crystal; symmetry; system; functional; result
AlInN5Sc3(010) slab; Imm2, No. 44; 9.0 Å thick layer; r²SCAN; computed minimum vertical band gap 1.336 eV
NaLi₇O₄; P4̄3m, cubic; Co replacing Na, substitution level 1/4; PBE; ΔE_sub 2.7 eV